Q: What does DFT (PBEsol) give for a substitutional antimony impurity at the tellurium site in Sc2 Se2 Te1 [Immm] (1/9 substitution)?
A: The substitution energy is 1.66 eV.

Q: What does MS1 give for the (100) face of Sc-Pd-Sn compound Sc$_{2}$Pd$_{2}$Sn [P4/mbm] (film thickness 11.2 Å)?
A: The density of states N(E) averaged over approximately E$_{F}$ ± 0.2 eV is 0.497 states/eV per atom.

Task: estimate the MS-B86bl result for a (110) surface slab of Zr-Nb-Pd compound Zr$_{3}$NbPd$_{2}$ (film thickness ~10 Å, {110}-oriented with respect to the parent cubic axes).
Answer: vacuum work function 3.75 eV

Q: What does DFT (PBEsol) give for the V-Cr-Mn compound V$_{4}$Cr$_{2}$Mn$_{3}$ [P-3m1] (remark: without LO-TO splitting)?
A: The highest phonon wavenumber at q = 0 (without LO–TO splitting) is 321 cm⁻¹.

Task: estimate the MACE-MPA-0 (machine-learned potential) result for Ti4Mn4Co4Sn3Ge [P-43m].
Answer: E$_{form}$ -0.28 eV/atom

Task: estimate the optB88-vdW result for the calcium yttrium telluride CaY$_{2}$Te$_{3}$ [P-3m1].
Answer: density of states N(E) averaged over approximately E$_{F}$ ± 0.2 eV 0.386 states/eV per atom

Task: estimate the r2SCAN meta-GGA result for Pt5Ni4 [C2/m].
Answer: E$_{form}$ -0.09 eV/atom

Task: estimate the DFT (PBEsol) result for AgIrAu10 [P-1].
Answer: density of states N(E) averaged over approximately E$_{F}$ ± 0.4 eV 0.387 states/eV per atom, Voigt–Reuss–Hill shear modulus 32.66 GPa, Young's modulus (Voigt–Reuss–Hill average) 92.42 GPa, largest normal-mode wavenumber at the simulation cell's Brillouin-zone center 170.4 cm⁻¹, E$_{mix}$ (ref. IrAu$_{5}$ and AgAu$_{5}$, both C2/m) 13.89 meV per atom and Poisson's ratio (Voigt–Reuss–Hill average) 0.415

Q: What does r2SCAN meta-GGA give for a substitutional carbon impurity at the nitrogen site in hafnium titanium nitride HfTiN [P3m1] (1/9 substitution)?
A: The density of states N(E) averaged over approximately E$_{F}$ ± 0.4 eV is 0.699 states/eV per atom.

Task: estimate the HSE06 hybrid DFT result for the hafnium aluminum germanide Hf$_{2}$AlGe$_{4}$ [P-4m2].
Answer: density of states N(E) averaged over approximately E$_{F}$ ± 0.4 eV 0.228 states/eV per atom, Voigt–Reuss–Hill shear modulus 60.71 GPa, Young's modulus (Voigt–Reuss–Hill average) 153.7 GPa, elastic constant C$_{11}$ 173.6 GPa, elastic constant C$_{12}$ 103.3 GPa and elastic constant C$_{13}$ 75.36 GPa

Q: What does HSE06 hybrid DFT give for B1 Cr1 O4 [I-4]?
A: The volume per atom is 12.6 Å^3/atom.

Task: estimate the DFT (PBEsol) result for a neutral Ga vacancy in HfCo2Ga [P63/mmc] (32-atom cell, from the pure elements).
Answer: formation energy 3.32 eV

Q: What does r2SCAN+D3(BJ)-ATM give for N substituting for O in La9Al3O2 [P-3m1] (1 in 4)?
A: The density of states N(E) averaged over approximately E$_{F}$ ± 0.4 eV is 0.833 states/eV per atom.

Q: What does DFT (PBEsol) give for PdNi5 [P-62m]?
A: The lowest q = 0 optical phonon frequency ν$_{opt}$ (minus sign if imaginary) is 130.7 cm⁻¹.

Q: What does HISS give for the (010) face of Rh-Cu-Al compound Rh$_{2}$CuAl$_{8}$ [C2/m] (film thickness 13.6 Å)?
A: The computed band gap is 0.00 eV.

Q: What does DFT (PBEsol) give for SrCaScAgTe4 [P2/m]?
A: The Voigt–Reuss–Hill shear modulus is 21.18 GPa, the Young's modulus (Voigt–Reuss–Hill average) is 55.33 GPa, the largest normal-mode wavenumber at the simulation cell's Brillouin-zone center is 226.7 cm⁻¹, the Poisson's ratio (Voigt–Reuss–Hill average) is 0.306, the longitudinal wave velocity of the polycrystalline aggregate is 3.683 km/s and the speed of sound (shear waves, polycrystal) is 1.947 km/s.